Computed values

According to HSE06, ordered MgS0.5Te0.5 [P1, no. 1] has an energy relative to the I-42d order of 18.77 meV/atom.